Simulation summary

BEEF-vdW run on WNiB [Cmcm] finished: computed electronic band gap = 0.00 eV
GW (G0W0@r2SCAN) run on orthorhombic RbAuS [Cmcm, orthorhombic] finished: computed electronic band gap = 3.24 eV
WC run on L12 Ni3Si finished: computed electronic band gap = 0.00 eV; vs experiment: band gap 0 eV (metallic, no gap)
PBEsol run on RuPtCoNi5 [P4/mmm] finished: ΔHf = 0.04 eV atom⁻¹
HSE06 run on tetragonal VAu4 [I4/mmm, tetragonal], -1.5% biaxial strain in the (001) plane finished: electronic DOS in a window of about ±0.2 eV centered on the Fermi energy = 0.443 states/eV per atom, energy difference ΔE with respect to the unstrained lattice = 2.726 meV atom⁻¹, average in-plane stress (σxx + σyy)/2 (tensile > 0) = -1.929 GPa
r²SCAN run on In3P2As [Pmn21] finished: ΔHf = -0.37 eV atom⁻¹
PBEsol run on orthorhombic Ba2MgO3 [Immm, orthorhombic] finished: lowest optical phonon frequency at Γ (imaginary shown as negative) = -218.6 1/cm, ⟨ε∞⟩ = 4.458, n_avg (long-wavelength limit, mean over directions) = 2.111
PET-OMat-S (machine-learned potential) run on monoclinic IrAl3 [P2/c, monoclinic] finished: ΔHf = -0.48 eV atom⁻¹